## 2H-AlN, O$_{N}$-Mg$_{Al}$ pair, ground-state structure at each charge state q
HSE06 results
remark: not checked against measurements
defect level E(+1/0) − E$_{v}$, hydrostatic strain with ΔV/V₀ = -1.5%: 0.094 eV
defect level E(+1/0) − E$_{v}$, hydrostatic strain with ΔV/V₀ = +1.5%: 0.123 eV
Fermi level above E$_{V}$ at which the stable charge state changes between +1 and 0, with -2% biaxial strain in the (001) plane: 0.151 eV
Fermi level above E$_{V}$ at which the stable charge state changes between +1 and 0, with +2% biaxial strain in the (001) plane: 0.053 eV
defect level E(+1/0) − E$_{v}$ in the most stable orientation, uniaxially stressed along [100] to -1% strain: 0.119 eV
defect level E(+1/0) − E$_{v}$ in the most stable orientation, uniaxially stressed along [100] to +1% strain: 0.096 eV

## 4H-SiC [P63mc], O on C's site next to P on Si's site, in its lowest form at each charge
HSE06 results
remark: not checked against measurements
defect level E(+2/+1) − E$_{v}$, hydrostatic strain with ΔV/V₀ = -1.5%: 0.920 eV
defect level E(+2/+1) − E$_{v}$, hydrostatic strain with ΔV/V₀ = +1.5%: 0.884 eV
Fermi level above E$_{V}$ at which the stable charge state changes between +2 and +1, with -2% biaxial strain in the (001) plane: 0.854 eV
Fermi level above E$_{V}$ at which the stable charge state changes between +2 and +1, with +2% biaxial strain in the (001) plane: 0.760 eV
defect level E(+2/+1) − E$_{v}$ in the most stable orientation, uniaxially stressed along [100] to -1% strain: 0.823 eV
defect level E(+2/+1) − E$_{v}$ in the most stable orientation, uniaxially stressed along [100] to +1% strain: 0.844 eV

## wurtzite GaN, Vac$_{N}$-Ge$_{Ga}$ pair, ground-state structure at each charge state q
HSE06 results
remark: not checked against measurements
defect level E(+1/0) − E$_{v}$, hydrostatic strain with ΔV/V₀ = -1.5%: 2.491 eV
defect level E(+1/0) − E$_{v}$, hydrostatic strain with ΔV/V₀ = +1.5%: 2.498 eV
Fermi level above E$_{V}$ at which the stable charge state changes between +1 and 0, with -2% biaxial strain in the (001) plane: 2.194 eV
Fermi level above E$_{V}$ at which the stable charge state changes between +1 and 0, with +2% biaxial strain in the (001) plane: 2.620 eV
defect level E(+1/0) − E$_{v}$ in the most stable orientation, uniaxially stressed along [100] to -1% strain: 2.408 eV
defect level E(+1/0) − E$_{v}$ in the most stable orientation, uniaxially stressed along [100] to +1% strain: 2.506 eV

## ferroelectric orthorhombic HfO$_{2}$, Vac$_{O}$-N$_{O}$ pair, ground-state structure at each charge state q
HSE06 results
remark: the supercell may bias an open shell's anisotropy; its two charges lie on unlike sites or axes; not checked against measurements
defect level E(0/-1) − E$_{v}$, hydrostatic strain with ΔV/V₀ = -1.5%: 4.146 eV
defect level E(0/-1) − E$_{v}$, hydrostatic strain with ΔV/V₀ = +1.5%: 4.145 eV
Fermi level above E$_{V}$ at which the stable charge state changes between 0 and -1, with -2% biaxial strain in the (001) plane: 4.262 eV
(0/-1) charge transition level above the VBM at -1% strain under uniaxial stress along [100]: 4.147 eV
(0/-1) charge transition level above the VBM at +1% strain under uniaxial stress along [100]: 4.140 eV

## monoclinic InGaZnO$_{4}$ (indium gallium zinc oxide) [P2/m], W$_{In}$-Li$_{Zn}$ pair, cation-ordered structure, lowest-energy configuration for each charge state
HSE06 results
remark: the supercell may bias an open shell's anisotropy; its two charges lie on unlike sites or axes; not checked against measurements
defect level E(+2/+1) − E$_{v}$, hydrostatic strain with ΔV/V₀ = -1.5%: 2.233 eV
defect level E(+2/+1) − E$_{v}$, hydrostatic strain with ΔV/V₀ = +1.5%: 2.482 eV
Fermi level above E$_{V}$ at which the stable charge state changes between +2 and +1, with -2% biaxial strain in the (001) plane: 2.602 eV
(+2/+1) charge transition level above the VBM at -1% strain under uniaxial stress along [100]: 2.333 eV
(+2/+1) charge transition level above the VBM at +1% strain under uniaxial stress along [100]: 2.398 eV

## HfZrO4 [Pc], Al on Zr's site next to N on O's site, an ordered alloy, in its lowest form at each charge
HSE06 results
remark: the supercell may bias an open shell's anisotropy; not checked against measurements
defect level E(+1/-1) − E$_{v}$, hydrostatic strain with ΔV/V₀ = -1.5%: 2.407 eV
defect level E(+1/-1) − E$_{v}$, hydrostatic strain with ΔV/V₀ = +1.5%: 2.454 eV
Fermi level above E$_{V}$ at which the stable charge state changes between +1 and -1, with -2% biaxial strain in the (001) plane: 2.376 eV
Fermi level above E$_{V}$ at which the stable charge state changes between +1 and -1, with +2% biaxial strain in the (001) plane: 2.474 eV
(+1/-1) charge transition level above the VBM at -1% strain under uniaxial stress along [100]: 2.425 eV
(+1/-1) charge transition level above the VBM at +1% strain under uniaxial stress along [100]: 2.430 eV

## beta-Ga$_{2}$O$_{3}$, Li$_{Ga}$-Cl$_{O}$ pair, ground-state structure at each charge state q
HSE06 results
remark: the supercell may bias an open shell's anisotropy; not checked against measurements
defect level E(+1/0) − E$_{v}$, hydrostatic strain with ΔV/V₀ = -1.5%: 1.015 eV
defect level E(+1/0) − E$_{v}$, hydrostatic strain with ΔV/V₀ = +1.5%: 1.071 eV
Fermi level above E$_{V}$ at which the stable charge state changes between +1 and 0, with -2% biaxial strain in the (001) plane: 0.933 eV
Fermi level above E$_{V}$ at which the stable charge state changes between +1 and 0, with +2% biaxial strain in the (001) plane: 1.075 eV
(+1/0) charge transition level above the VBM at -1% strain under uniaxial stress along [100]: 1.005 eV
(+1/0) charge transition level above the VBM at +1% strain under uniaxial stress along [100]: 1.081 eV

## diamond cubic Si [Fd-3m], interstitial Ti, in its lowest form at each charge
HSE06 results
defect level E(+1/0) − E$_{v}$, hydrostatic strain with ΔV/V₀ = -1.5%: 1.023 eV
defect level E(+1/0) − E$_{v}$, hydrostatic strain with ΔV/V₀ = +1.5%: 1.083 eV
charge transition level ε(+1/0) relative to the VBM at -2% biaxial strain in the (001) plane, most favorable defect orientation: 0.846 eV
defect level E(+1/0) − E$_{v}$ in the most stable orientation, uniaxially stressed along [110] to -1% strain: 0.956 eV
defect level E(+1/0) − E$_{v}$ in the most stable orientation, uniaxially stressed along [110] to +1% strain: 1.008 eV

## tetragonal rutile SnO$_{2}$, Ga$_{Sn}$, ground-state structure at each charge state q
HSE06 results
remark: the supercell may bias an open shell's anisotropy; not checked against measurements
defect level E(0/-1) − E$_{v}$, hydrostatic strain with ΔV/V₀ = -1.5%: 0.668 eV
defect level E(0/-1) − E$_{v}$, hydrostatic strain with ΔV/V₀ = +1.5%: 0.699 eV
Fermi level above E$_{V}$ at which the stable charge state changes between 0 and -1, with -2% biaxial strain in the (001) plane: 0.673 eV
Fermi level above E$_{V}$ at which the stable charge state changes between 0 and -1, with +2% biaxial strain in the (001) plane: 0.701 eV
(0/-1) charge transition level above the VBM at -1% strain under uniaxial stress along [100]: 0.684 eV
(0/-1) charge transition level above the VBM at +1% strain under uniaxial stress along [100]: 0.688 eV

## sapphire (Al$_{2}$O$_{3}$), N$_{O}$-F$_{O}$ pair, ground-state structure at each charge state q
HSE06 results
remark: the pair may not be bound; the supercell may bias an open shell's anisotropy; its two charges lie on unlike sites or axes; not checked against measurements
defect level E(+2/+1) − E$_{v}$, hydrostatic strain with ΔV/V₀ = -1.5%: 0.904 eV
defect level E(+2/+1) − E$_{v}$, hydrostatic strain with ΔV/V₀ = +1.5%: 1.011 eV
Fermi level above E$_{V}$ at which the stable charge state changes between +2 and +1, with -2% biaxial strain in the (001) plane: 0.709 eV
Fermi level above E$_{V}$ at which the stable charge state changes between +2 and +1, with +2% biaxial strain in the (001) plane: 0.997 eV
defect level E(+2/+1) − E$_{v}$ in the most stable orientation, uniaxially stressed along [100] to -1% strain: 0.904 eV
defect level E(+2/+1) − E$_{v}$ in the most stable orientation, uniaxially stressed along [100] to +1% strain: 0.925 eV

## alpha-quartz SiO2 [P3221], F on O's site next to a vacancy of Si, in its lowest form at each charge
HSE06 results
remark: the supercell may bias an open shell's anisotropy; depends on the cell's size; not checked against measurements
defect level E(0/-1) − E$_{v}$, hydrostatic strain with ΔV/V₀ = -1.5%: 3.590 eV
defect level E(0/-1) − E$_{v}$, hydrostatic strain with ΔV/V₀ = +1.5%: 3.601 eV
Fermi level above E$_{V}$ at which the stable charge state changes between 0 and -1, with -2% biaxial strain in the (001) plane: 3.608 eV
defect level E(0/-1) − E$_{v}$ in the most stable orientation, uniaxially stressed along [100] to -1% strain: 3.610 eV
defect level E(0/-1) − E$_{v}$ in the most stable orientation, uniaxially stressed along [100] to +1% strain: 3.566 eV

## cubic C [Fd-3m], Ga$_{C}$, ground-state structure at each charge state q
HSE06 results
defect level E(0/-1) − E$_{v}$, hydrostatic strain with ΔV/V₀ = -1.5%: 1.010 eV
defect level E(0/-1) − E$_{v}$, hydrostatic strain with ΔV/V₀ = +1.5%: 1.001 eV
charge transition level ε(0/-1) relative to the VBM at -2% biaxial strain in the (001) plane, most favorable defect orientation: 0.955 eV
charge transition level ε(0/-1) relative to the VBM at +2% biaxial strain in the (001) plane, most favorable defect orientation: 0.810 eV
defect level E(0/-1) − E$_{v}$ in the most stable orientation, uniaxially stressed along [110] to -1% strain: 1.007 eV
defect level E(0/-1) − E$_{v}$ in the most stable orientation, uniaxially stressed along [110] to +1% strain: 0.972 eV